DFT results

compound & space group & system & theory & result & measured \\
\hline
cubic BZO & - & at 5 GPa & PET-MAD-S 1.6 (machine-learned potential) & lowest optical-branch frequency at the BZ center (negative for an imaginary mode) 119.0 cm⁻¹ & - \\
Sr2CuTeO6 (strontium copper tellurate) & Fm-3m, No. 225 & - & MACE-MPA-0 (machine-learned potential) & lowest optical-branch frequency at the BZ center (negative for an imaginary mode) -133.3 cm⁻¹ & - \\
InScO3 & R32, No. 155 & - & GGA-PBE & lowest optical-branch frequency at the BZ center (negative for an imaginary mode) 148.5 cm⁻¹; average electronic part of the relative permittivity 4.772; zero-frequency electronic refractive index (directional average) 2.185; optical birefringence (extraordinary minus ordinary) -0.081 & - \\
zincblende aluminum nitride & - & +1% uniaxial strain along [001] & r²SCAN & lowest optical-branch frequency at the BZ center (negative for an imaginary mode) 658.0 cm⁻¹; average electronic part of the relative permittivity 4.262; zero-frequency electronic refractive index (directional average) 2.064; optical birefringence (extraordinary minus ordinary) -0.001 & unstrained AlN (P63mc): refractive index = 2.15 (infrared); unstrained AlN (zinc blende, F-43m): electronic permittivity = 4.2 \\